Simulation summary

compound & space group & system & theory & remark & result \\
\hline
gaseous Hf(SH) & - & name: (sulfanyl)hafnium & PBE0-D3(BJ)//ωB97X-D3(BJ) & not checked against measurements; the neutral has a lower form; this method's vertical and adiabatic electronic energies are in an impossible order, so at least one is poor & EA (adiabatic, to the rearranged anion) 2.71 eV \\
α-quartz SiO2 & P3221 & Al on Si's site next to C on Si's site, in its lowest form at each charge & r²SCAN & the supercell may bias an open shell's anisotropy; not checked against measurements & lowest principal value of the elastic dipole tensor for q = +1, E_F = E_VBM (positive = expansive) -4.1 eV; intermediate principal value of the elastic dipole tensor (positive = expansive) for charge state +1, Fermi level at the VBM -2.5 eV; elastic dipole tensor, max. principal value (q = +1, E_F at VBM, > 0 for expansion) 6.5 eV \\
amorphous In-Ga-Zn oxide (In:Ga:Zn = 2:1:3) & - & O atom (bonded to 1 In, 1 Ga and 1 Zn; 2.97 Å from the defect) at an O vacancy holding one H (charge +1; as H on metal; the missing O was bonded to 2 In and 2 Zn; nearest metals Zn at 2.0 Å, In at 2.3 Å, In at 2.3 Å, Zn at 3.0 Å and Zn at 3.1 Å) & LAK on r²SCAN geometries & such values missed their lab check; a learned potential made the glass & electric quadrupole coupling constant C_Q of the O-17 nucleus 4.81 MHz \\
Ge–O bond breaking by H3PO4(aq) in the oxide of SiGe modeled as a Ge(OH)F2-OSiH3 cluster & - & plus 3 explicit H2O, etchant conc. 1 M, proceeding associatively & ωB97M-V/SMD//B3LYP-D4 & this method missed its lab check & relative electronic energy of the pre-reactive complex (separated reactants set to zero) -54.9 kJ/mol; ΔE_el(separated reactants → TS1, Ge–O formation + H transfer) -50.7 kJ/mol; electronic energy of INT1 (adduct) relative to the isolated reactants -90.9 kJ/mol; electronic energy of transition state 2, where the germanium–oxygen bond forms, relative to infinitely separated reactants -64.9 kJ/mol; E_elec rel. to isolated reactants (2nd intermediate, adduct) -92.7 kJ/mol; electronic energy of the third saddle point (H transfer) relative to the separated-reactant limit -83.4 kJ/mol \\
alpha-Al2O3 & R-3c & pair made of Si at the Al position and Zn at the Al position, charge -1, spin 1/2, about C1 symmetry, nucleus: O with 3 Al at 1.79 to 1.91 Å, 2.36 Å from the atom with the most spin & r²SCAN on HSE06 geometries & this charge is never the stable one; in a test radical the isotropic part was over 25% off the all-electron value & a_iso(¹⁷O) -118 MHz; uniaxial hyperfine constant b of the oxygen-17 nucleus (A∥ = a + 2b) -13.5 MHz \\
Ir(111)-(2×2)-O (fcc hollow, 1/4 ML) & - & band of the rock of CH2 bonded to C and Ir (mixed with the skeletal bend at C bonded to three C and Ru; one mode per cell) at the reacting site after the step Ru(EtCp)2 → C14H17Ru* + H* (Ru(EtCp)2 dissociates at a C-H bond of an ethyl's CH3), simulation cell of 1.0 nm² & GGA-PBEsol & not checked against measurements; the product may have lower forms & infrared intensity per cell for polarization perpendicular to the surface 0.0 km/mol \\
gaseous Y(OMe)3 & - & name: trimethoxoyttrium & CCSD(T)//ωB97X-D3(BJ) & not checked against measurements & vertical IE 9.50 eV; adiabatic ionization energy 8.86 eV; electron affinity (vertical) 0.25 eV; adiabatic electron affinity (AEA) 0.47 eV; anion vertical detachment energy 0.69 eV \\
dissociation of AlH(N(CH3)3)* into Al(N(CH3)3)* and H* on Al/Ru-terminated RuAl(110) & - & - & harmonic transition-state theory on optB88-vdW//rev-vdW-DF2 & the same calculation in rev-vdW-DF2 missed its lab check on barriers & 200 °C forward rate constant, log10(k/s⁻¹) 12.7; 300 °C forward rate constant, log10(k/s⁻¹) 12.8; 400 °C forward rate constant, log10(k/s⁻¹) 12.9; log10 of the reverse reaction rate per site in s⁻¹ at unit coverages and 300 °C 13.1 \\
AlHF2 adsorbed on the Al-terminated NiAl(100) surface & - & - & RPBE//rev-vdW-DF2 & the same calculation in rev-vdW-DF2 missed its lab check & surface binding energy of the adsorbate, E_b (negative if bound) -1.89 eV; E_form (ref. Al(s), HF(g), H2(g)) -3.97 eV \\
amorphous InGaZnO4 (cooled at 3 K/ps) & - & In atom (bonded to 5 O; 3.04 Å from the defect) at interstitial H (charge +1; as a hydroxyl; nearest metals Ga at 2.3 Å, Ga at 2.6 Å, In at 2.8 Å, Zn at 2.9 Å and In at 3.0 Å) & r²SCAN & not checked against measurements; a learned potential made the glass; includes a lasting rearrangement of the glass; without the cell's charged background, about 0.2 eV higher per unit of positive charge; with the core hole its sign may differ & ΔE_B(In 1s, initial state) with respect to the pristine-film In average -0.05 eV; initial-state ΔBE(In 1s) vs. the same atom without the defect 0.05 eV \\
bare Ru(0001) & - & C atom (bonded to 2 H, C and Si) of intact adsorbed Si(nPr)(OMe)3, coverage 0.63 per nm² & PBEsol ΔSCF on r²SCAN+rVV10 geometries & its lab check passed, but had no case like this & C 1s BE (vs. E_F, one-point calibration to experiment) 284.27 eV \\
bare (001)-oriented monoclinic ZrO2 surface & - & etch step HCl(g) → Cl (on 2 Zr) + H (on 1 O), with the surface's O-Zr formed (HCl splitting its H-Cl bond, starting over Zr and O), in-plane cell area of 1.07 nm² & RPBE//r²SCAN+rVV10 & not checked against measurements; the surface is metastable, as it has a lower form & E_rxn (product minus isolated reactants) -0.80 eV \\
Na2Si2O5 in non-crystalline form & - & one triplet O2 molecule, static, min.-energy site, 1 cell, d(center–nearest atom) = 2.54 Å in pristine glass, min. contact d(O···Na) = 2.42 Å & r²SCAN+rVV10 & a learned potential made the glass; the search can miss sites where the gas takes an electron or reacts & molecular Bader charge -0.09 e; integrated spin density on the molecule divided by the free-molecule value 0.97; bond distance within the molecule 1.231 Å; maximum displacement d_max of any glass atom 0.14 Å; strain energy of the glass network 0.05 eV \\
AlN & - & pair made of Y at the Al position and a vacancy on the N sublattice, charge +3, atom: N with 3 Al at 1.87 to 1.88 Å and 1 Y at 2.14 Å, 2.1 Å from the defect & HSE06 ΔSCF on r²SCAN geometries & such values missed their lab check & ΔE_B(N 1s) relative to the perfect crystal 0.83 eV \\
InH2Cl···SiH3Cl product complex formed by gas-phase ligand exchange between InHCl2 and SiH4 & - & multiplicity: singlet & ωB97X-D3(BJ) & - & ΔS with respect to the free reactants at 298 K and 1 bar -122.7 J/(mol K); Hirshfeld group charge Q of the atoms originating from the first reactant -0.06 e \\
the reaction CH3CH2I* → CH3CHI* + H* on Pt(111) & - & - & rev-vdW-DF2 & this method missed its lab check & activation barrier relative to the adsorbed reactant 1.01 eV; apparent activation barrier, referenced to the gas-phase reactant -0.20 eV \\
gas-phase reaction PtF6 + PH3 → Pt(PH2)F5 + HF & - & - & ωB97M-V//ωB97X-D3(BJ) & this method missed its lab check on transition metals' reaction enthalpies; a species has a lower, rearranged form; strong spin-orbit coupling is left out; a species is a high-lying triplet, not what would really form & ΔH_r(T = 298 K) -244.3 kJ/mol; Gibbs free energy of reaction at 100 °C and 1 bar -254.6 kJ/mol; Gibbs free energy of reaction at 200 °C and 1 bar -257.3 kJ/mol; Gibbs free energy of reaction at 300 °C and 1 bar -260.2 kJ/mol; Gibbs free energy of reaction at 400 °C and 1 bar -263.3 kJ/mol \\
otherwise clean Ge(001)-(2×1) surface & - & reaction Ga(C2H5)2* → GaC2H5* + H* + C2H4(g) (β-hydride elimination; the group's β H atom goes to a surface Ge atom that is three or more bonds from its site) at the two atoms of one dimer (Ge-Ga(C2H5)2 and Ge-H), surface supercell of 2.56 nm² & transition-state theory on RPBE//r²SCAN+rVV10 & not checked against measurements; the surface rearranged as it relaxed & decadic logarithm of the kinetic constant for passing over the barrier, k in s⁻¹, at 300 °C 4.6; decadic logarithm of the kinetic constant for passing over the barrier, k in s⁻¹, at 400 °C 5.8; decadic logarithm of the kinetic constant for passing over the barrier, k in s⁻¹, at 500 °C 6.7 \\
amorphous mixed oxide of indium, gallium and zinc in the atomic proportions 2:3:1 & - & O atom (bonded to 4 In; 3.00 Å from the defect) at an O vacancy (charge 0; the missing O was bonded to 1 In and 2 Ga; nearest metals Ga at 1.7 Å, Ga at 1.8 Å, In at 2.6 Å, In at 3.2 Å and Zn at 3.5 Å) & LAK on r²SCAN geometries & such values missed their lab check; a learned potential made the glass & electric quadrupole coupling constant C_Q of the O-17 nucleus 1.40 MHz \\
ZnTe:In (F-43m, N_In = 5.6×10²⁰ cm⁻³, 3.12% of Zn sites) & - & neutral dopant repeated periodically, cell clamped at the dopant-free r2SCAN+rVV10 lattice, SO coupling ignored & LAK on r²SCAN geometries & not checked against measurements & total magnetic moment per dopant 0.99 Bohr magnetons; μ(In) 0.23 Bohr magnetons; magnetic moment on the ligands of In 0.42 Bohr magnetons \\
amorphous ternary oxide containing indium and zinc in a mole ratio of 1 to 2 & - & O atom (neighbours Zn at 2.03 Å (which has 5 O), In at 2.09 Å (3 O), In at 2.11 Å (5 O), Zn at 2.14 Å (4 O); 2.93 Å from the defect) at an O vacancy (charge 0; the missing O was bonded to 3 In and 1 Zn; nearest metals In at 1.2 Å, Zn at 2.1 Å, In at 2.3 Å, In at 3.1 Å and In at 3.2 Å) & r²SCAN with a full core hole & such values missed their lab check; a learned potential made the glass; the structure isn't a minimum in HSE06 & O K-edge NEXAFS onset shift referenced to the same atom without the defect -0.43 eV; E_centroid(with defect) − E_centroid(without defect) for the same atom's O K-edge absorption 0.12 eV \\
gaseous SiMeI3 & - & name: triiodo(methyl)silane & binary-encounter-Bethe (BEB) theory on G0W0 levels//ωB97X-D3(BJ) & not checked against measurements & Maxwellian electron-impact ionization rate coefficient at T_e = 2 eV 1.1e-15 m³/s; Maxwellian electron-impact ionization rate coefficient at T_e = 3 eV 8.2e-15 m³/s; Maxwellian electron-impact ionization rate coefficient at T_e = 5 eV 4.6e-14 m³/s; Maxwellian electron-impact ionization rate coefficient at T_e = 10 eV 2e-13 m³/s \\
bare bixbyite In2O3(111) & - & surface In atom (bonded to 5 O, and to Cl of the adsorbate; 0.9 Å below the adsorbate-free surface's top heavy atom; one of 2 alike) beside reacted TiCl4 (split into Cl3Ti (on In and O) and Cl (on In)), coverage 0.56 per nm² & PBEsol ΔSCF on r²SCAN+rVV10 geometries & its lab check passed, but had no case like this; other products may be lower & XPS chemical shift of In 3d5/2 from the substrate component 0.30 eV \\
GaAs & - & pair made of Si at the As position and Zn at the Ga position, charge state -1, total spin 1/2, approximate point group C3v & HSE & - & net unpaired spin on all arsenic atoms combined 0.36 electrons; net unpaired spin on all gallium atoms combined 0.12 electrons; net unpaired spin on all silicon atoms combined 0.38 electrons; net unpaired spin on all zinc atoms combined 0.14 electrons \\